[PBEsol on r2SCAN geometries] titanium diboride in No. 191, vacancy-assisted Nb migration, Ti-site substitutional–vacancy pair, vacancy also on the Ti site (remark: not checked against measurements; activation energies built on it missed their lab check): migration energy in the (001) plane = 7.49 eV, Em (3D), upper bound = 10.69 eV, E_saddle,max (solute hops) − E_min (solute–vacancy pair) = 7.49 eV
[r2SCAN+rVV10] hydroxylated rutile SnO2(110) with 4.7 on-top OH and 4.7 bridging OH per square nanometre, reaction O-H* + Sn(hmds)2 → O-Sn(hmds)* + SiMe3(NHSiMe3) (first ligand exchange; hmds = bis(trimethylsilyl)amido), 1.29 nm² simulation cell (remark: not checked against measurements; other bonds change too; sensitive to the slab's thickness): energy change on going from the separated reactants to the separated products = -0.87 eV, ΔE_rxn from the separated reactants to the adsorbed products, prior to desorption = -1.74 eV, energy cost of desorbing the gaseous product from the surface = 0.86 eV
[r²SCAN] lateral F diffusion within the coincidence-lattice interface of Ir(111) on Ti-terminated TiN(111), near-coincidence 16:13 cell, rotated through 13.9°, TiN layer under 0.8% and 0.8% in-plane strain (remark: this method missed its lab check; an idealized interface): barrier to interstitial diffusion of F along [-101] = 2.22 eV, barrier to interstitial diffusion of F along [1-21] = 2.22 eV
[r²SCAN] Ta replacing Al at the Σ5 (310) symmetric tilt boundary about [001] in the θ phase CuAl2, solute on the Al site 2.3 Å away from the interface plane, boundary area of 0.91 nm² per solute atom (remark: not checked against measurements): impurity segregation energy with respect to a substitutional lattice site in bulk CuAl2 (negative if bound) = -0.01 eV
[HISS + transition-state theory with r2SCAN prefactors] hydrogen interstitial (H_i) in amorphous In-Ga oxide with In:Ga = 1:2, simulation cell of 180 atoms, sample ID 8 (remark: a learned potential made the glass; the activation energy is too high, to judge by measurements): log10 of the pre-exponential factor of the diffusion coefficient in cm²/s, q = +1, from 100 to 400 °C = -0.4
[PBE0-D4//rev-vdW-DF2] solid Fe(C5H4Br)(C5H5) (C5H4Br has SMILES Brc1ccc[cH-]1), crystalline molecular solid, P21/c symmetry, primitive-cell Z = 8 (remark: the same calculation in rev-vdW-DF2 missed its lab check on differences between like compounds): electronic energy change on sublimation (no vibrational terms) = 81.3 kJ/mol, molar enthalpy of sublimation at T = 298 K, taken as the electronic sublimation energy minus 2RT = 76.4 kJ/mol, change in D4 dispersion energy on sublimation (static, gas minus crystal) = 86.8 kJ/mol
[LAK ΔSCF on r2SCAN geometries] amorphous ternary oxide containing gallium and zinc in a mole ratio of 5 to 1, Zn atom (neighbours O at 1.92, 1.92 and 1.96 Å; H at 1.62 Å; nearest metal Ga at 2.85 Å; 1.62 Å from the defect) at interstitial H (charge -1; as H on metal; nearest metals Zn at 1.6 Å, Ga at 1.8 Å, Ga at 2.7 Å, Ga at 2.8 Å and Ga at 2.8 Å) (remark: not checked against measurements; a learned potential made the glass; usually not the lowest form at this charge; without the cell's charged background, about 0.2 eV higher per unit of positive charge): Zn 2p core-level shift (CLS) from the mean Zn binding energy in the pristine film = 0.06 eV
[harmonic transition-state theory on RPBE//rev-vdW-DF2] reaction ZrHCp2Cl* → ZrCp2Cl* + H* on Al-terminated D023-ZrAl3(110) (remark: an earlier saddle may be higher): log10 k_fwd (s⁻¹) at 200 °C = 2.0, log10 k_fwd (s⁻¹) at 300 °C = 3.8, log10 k_fwd (s⁻¹) at 400 °C = 5.1, log₁₀(k_−1/s⁻¹), reverse step, per site with θ = 1 for each reacting adsorbate, T = 300 °C = 5.1
[PBEsol on HSE06 geometries] gallium monophosphide, Cd substituting for Ga complexed with Zn substituting for Ga (Cd_Ga–Zn_Ga), charge -1, spin 1/2, about Cs symmetry, nucleus: P with 3 Ga at 2.33 to 2.35 Å and 1 Cd at 2.51 Å, 4.07 Å from the atom with the most spin: net unpaired spin inside the atomic Voronoi polyhedron = 0.071 electrons
[a mean-field microkinetic model on r2SCAN+rVV10//rev-vdW-DF2 (worse than guessing on published processes)] thermal ALD of CuAl on Al/Cu-terminated η2-CuAl(001) (axes b < c < a) from [Cu(Me-amd)]2, then Al(CH3)2Cl, then H2, doses: 10 Pa for 2 s then 100 Pa for 10 s then 100 Pa for 10 s, with 5 s purges, Me-amd: N,N'-dimethylacetamidinate (remark: this model missed its lab check; growth from the precursor alone may be false; the precursor already loosens a ligand as it lands; the model has no sink for the precursor's carbon, so any that stays limits growth; saturation is unsure, as dense layers rebuild the surface; growth, off the film's composition, with solid AlN favoured; the amount may depend on the film's assumed reach; the co-reactant alone keeps depositing its own metal): net number of Al atoms deposited per unit area per cycle at 400 °C = 31 atoms/nm², net number of Cu atoms deposited per unit area per cycle at 400 °C = 6.8 atoms/nm²
[r2SCAN with HSE06 band edges + a polaron self-interaction correction] rhombohedral lanthanum aluminium oxide in No. 167, Sr substituting for La (Sr_La), dopant-favourable growth limit, (Δμ_Sr, Δμ_La) = (-4.93, -7.76) eV with respect to the elements (remark: not checked against measurements): formation energy in the 0 charge state with the Fermi level at the valence band maximum = 1.13 eV
[r²SCAN] amorphous indium gallium zinc oxide with an atomic ratio of In:Ga:Zn = 1:2:1, Ga atom (bonded to 4 O; 3.06 Å from the defect) at an O vacancy holding two H (charge 0; as two H on metals; the missing O was bonded to 1 In, 1 Ga and 1 Zn; nearest metals Zn at 1.8 Å, Ga at 2.1 Å, In at 2.6 Å, Ga at 3.1 Å and Ga at 3.2 Å) (remark: not checked against measurements; a learned potential made the glass; with the core hole its sign may differ): initial-state ΔBE(Ga 1s) vs. the Ga mean in the defect-free film = -0.19 eV, Ga 1s BE shift (initial state only, same atom, defective minus pristine) = -0.01 eV
[r2SCAN with semicore states] amorphous ternary oxide containing gallium and zinc in a mole ratio of 2 to 1, Ga atom (bonded to 5 O at 1.84 to 2.34 Å), undefected host, quenched structure no. 5 (remark: such values missed their lab check; a learned potential made the glass): ⁷¹Ga quadrupole coupling constant (C_Q) = 28.1 MHz
[r2SCAN + T-matrix and Boltzmann transport] bixbyite In2O3 in Ia-3, Bi on In's site, C2-symmetric In site, charge +2, no free-carrier scattering, 1e20 defects/cm³ (remark: this method missed its lab check on dopants that give free carriers; the defect's scattering is probably a little low): κL (300 K, defect IFC perturbation only) = 12.9 W m-1 K-1
[r2SCAN with half a core hole] amorphous ternary oxide containing indium and gallium in a mole ratio of 1 to 5, O atom (neighbours Ga at 1.84 Å (which has 5 O), Ga at 1.98 Å (5 O), In at 2.07 Å (6 O)), defect-free, melt-quenched sample 1, broadened by 1 eV, energy scale aligned to the experimental peak of ZnO (remark: such values missed their lab check; a learned potential made the glass): onset energy of the oxygen K-edge NEXAFS spectrum at the 0.25 Mb level = 532.14 eV, normalized first moment of the O K-edge XAS spectrum over 528–548 eV = 539.26 eV, photon energy of the 1st of 3 absorption maxima at the oxygen K edge = 534.2 eV, energy of the 2nd of 3 peaks in the O K-edge XANES = 540.5 eV, oxygen K-edge NEXAFS peak position (3rd peak out of 3) = 542.0 eV
[RPBE//rev-vdW-DF2] HCHO* dissociation to HCO* + H* on CH2CHCH2/Ir(111) with 2.9 CH2CHCH2 species/nm², periodic surface cell of 1.03 square nanometres (remark: any barrier to entering the layer is left out; the saddle is mainly another motion than the bond's breaking): apparent activation energy relative to the gas-phase reactant = 0.23 eV